DFT results

Formula & Case & Functional & Remark & Energy change on desorption of the etch product [eV] \\
\hline
CoCl$_{2}$(10-14) with an extra CoCl$_{2}$ formula unit & reaction Co(HCOO)2* → Co(HCOO)2(g) at the added Co atom (originally bonded to 4 Cl), 1.49 nm² cell & HSE06-D3(BJ)//r2SCAN+rVV10 & not checked against measurements & 1.96 \\
surface-fluorinated α-Al$_{2}$O$_{3}$(0001), 10.2 F nm⁻² & reaction Al(OH)* + 2 F* → Al vacancy + AlF2(OH)(g) at a top Al atom (originally bonded to 3 F and 3 O), in a rebuilt form of the surface, 1.37 nm² cell & HSE06-D3(BJ)//r2SCAN+rVV10 & not checked against measurements; the surface has many rebuilt forms, and lower ones may exist & 5.23 \\
α-AlF3(11-20) & reaction Al(HCOO)* + 2 F* → Al vacancy + AlF2(HCOO)(g) at a top Al atom (originally bonded to 5 F), 1.39 nm² cell & HSE06-D3(BJ)//r2SCAN+rVV10 & not checked against measurements & 4.41 \\
YF$_{3}$(010) & reaction Y(CO)* + 3 F* → Y vacancy + YF3(CO)(g) at a top Y atom (originally bonded to 8 F), 1.66 nm² cell & ωB97M-V//r2SCAN+rVV10 & not checked against measurements & 6.58 \\
ZnF$_{2}$(110) & reaction Zn(CH3COO)* + F* → Zn vacancy + ZnF(CH3COO)(g) at a top Zn atom (originally bonded to 5 F), 1.65 nm² cell & RPBE//r2SCAN+rVV10 & not checked against measurements & 1.84 \\
fivefold-coordinated site on ScF$_{3}$(100) & reaction Sc(OH)3* → Sc vacancy + Sc(OH)3(g) at a top Sc atom (originally bonded to 5 F), 1.62 nm² cell & RPBE//r2SCAN+rVV10 & not checked against measurements; includes a rearrangement of the surface; the vacancy's form may be peculiar to r2SCAN+rVV10 & 4.63 \\
CuCl(110) & reaction Cu(acnac)* → Cu vacancy + Cu(acnac)(g) (acnac = 4-iminopent-2-en-2-olate) at a top Cu atom (originally bonded to 3 Cl), 1.60 nm² cell & rev-vdW-DF2//r2SCAN+rVV10 & not checked against measurements; the whole slab distorted, so it may not be the real surface & 2.15 \\
fluorinated m-HfO$_{2}$(-111) with 18.3 F/nm² & reaction Hf(Me2amd)3* + F* → Hf vacancy + HfF(Me2amd)3(g) (Me2amd = N,N'-dimethylacetamidinate) at a top Hf atom (originally bonded to 6 F; already out on the surface, 6.3 Å from its lattice site), in a rebuilt form of the surface, 1.31 nm² cell & RPBE//r2SCAN+rVV10 & not checked against measurements; the surface has many rebuilt forms, and lower ones may exist; the surface is metastable, as it has a lower form & -0.29 \\